Calculated properties

Task: estimate the GGA-PBEsol result for the (11-20) surface plane of Mg2O3Zn (space group P-3m1) (t_film = 4.5 Å).
Answer: surface energy 2.2 J/m²

Q: What does RPBE give for the (0001) surface plane of CaMg2Sb2 (space group P-3m1) (t_film = 7.6 Å)?
A: The electron affinity is 2.5 eV.

Task: estimate the PBE0@PBE result for the (010) surface of GeSi2N4 (space group P21/m) (5.9 Å film).
Answer: electron affinity 3.7 eV

Task: estimate the PET-OMat-S+D3(BJ) (machine-learned potential) result for the neutral V_{Sn} defect (site 2 of 3) in HfS8Sn3 (space group P1) (supercell size: 24 atoms, reference: pure elements).
Answer: formation energy 3.4 eV

Task: estimate the PBE+D3 result for the (11-20) surface plane of AlGaInSb3 (space group P3m1) (t_film = 4.4 Å) (remark: doubtful: it includes the strain energy of another functional's geometry).
Answer: surface energy 0.5 J/m²

Q: What does GGA-PBE give for the neutral V_{Si} defect (next to 1 Ge, 4 Si, 4 Ta and 1 W) in Ge5Si5Ta2W3 (space group Cm) (supercell size: 45 atoms, reference: pure elements) (remark: doubtful: it includes the strain energy of another functional's geometry)?
A: The formation energy is 2.7 eV.

Q: What does GGA-PBEsol give for In4GaSb3P2 (space group Imm2)?
A: The mean distance from Sb to its 4 nearest neighbours is 2.777 Å.

Q: What does DFT-LDA give for the neutral V_{Mo} defect in MoTe4W (space group P-6m2) (24 atoms/cell)?
A: The computed gap between filled and empty levels is 0.000 eV.

Task: estimate the HSE06@PBE result for a two-dimensional crystal of PtSe8Zr3.
Answer: ionization potential 5.7 eV

Q: What does rev-vdW-DF2 give for the (110) surface plane of Au3Cu (space group P4/mmm) (t_film = 6.1 Å) (remark: doubtful: it includes the strain energy of another functional's geometry)?
A: The surface energy is 1.3 J/m².

When AlN (P63mc) is measured, the band gap is 6.1 eV.
Q: What does HSE06@PBE give for layered hexagonal AlN?
A: The computed widest gap near the Fermi level is 4.699 eV and the computed gap between filled and empty levels is 4.699 eV.

Experimentally, undoped AlAs (zincblende, F-43m) has a band gap of 2.15 eV (300 K, indirect, excitonic gap, photoluminescence).
Q: What does PBEsol+D3 give for the Si_{As} defect in AlAs (1/16 substitution)?
A: The computed widest gap near the Fermi level is 1.151 eV and the computed gap between filled and empty levels is 0.000 eV.

Q: What does HSE06@PBE give for the neutral Ga_{In} defect (site 1 of 2) in AlAs2GaIn4P4 (space group P2) (24 atoms/cell)?
A: The computed widest gap near the Fermi level is 1.345 eV and the computed gap between filled and empty levels is 1.345 eV.

Q: What does HSE06@PBE give for the (100) surface plane of AlGaN2 (space group Pmn21) (t_film = 6.3 Å)?
A: The computed smallest direct gap is 3.468 eV.

Q: What does PET-OMat-S (machine-learned potential) give for the neutral V_{Se} defect (next to 3 Cr and 1 In) in AgCr4InSe8 (space group F-43m) (supercell size: 28 atoms, reference: pure elements)?
A: The formation energy is 2.1 eV.

Task: estimate the r²SCAN result for the Cl_{Se} defect in As3SeZr2 (space group P4mm) (1/4 substitution).
Answer: density of states within about 0.4 eV of the Fermi level 0.247 states/eV per atom